Computed values

MACE-MPA-0 (machine-learned potential) predicts that tetragonal MgBeSn2As4 (space group I-4) has a heat of formation of -0.23 eV/atom. GGA-PBEsol gives MnFe3PtNi3 (space group Imm2) an average DOS within approximately ±0.2 eV of the Fermi level of 1.004 states/eV per atom, a spin polarisation of the electronic states near the Fermi level of 9.73 %, a shear modulus (VRH average) of 99.18 GPa, a VRH Young's modulus of 253.2 GPa, a largest atomic spin magnetic moment of 2.654 Bohr magnetons and a polycrystalline Poisson's ratio ν (Hill average) of 0.276. r²SCAN gives tetragonal Sr3Ta2O7 (space group I4/mmm) a lattice parameter along the a axis of 4.015 Å and a lattice constant c of 20.75 Å. MS-PBEl predicts that the (10-10) surface of TaWN (space group P31m) (18.0 Å film) has a calculated E_gap of 0.00 eV. GGA-PBEsol predicts that V_Te⁰ (2-fold site) in monoclinic Ga2Te3 (space group Cm) (supercell of 35 atoms) has an average outward movement of the atoms coordinating the defect site of -0.529 Å and a largest atomic shift in the host crystal of 0.689 Å. HSE gives V_Ru⁰ (next to 6 Al, 2 Nb and 6 Ru) in tetragonal NbRu5NiAl5 (space group I-4m2) (vs. pure elements, 24 atoms/cell) (remark: doubtful: it includes the strain energy of another functional's geometry) a ΔE_f of 2.31 eV. r2SCAN+rVV10 gives a (110) slab of cubic Fr2NaAlCl6 (space group Fm-3m) (film thickness 10.9 Å) an ionisation energy of 6.76 eV. r2SCAN+SOC predicts that V_S⁰ (next to 6 Sc) in trigonal YSc3C2S2 (space group P3m1) (vs. pure elements, 32 atoms/cell) (remark: doubtful: it includes the strain energy of another functional's geometry) has a ΔE_f of 4.65 eV.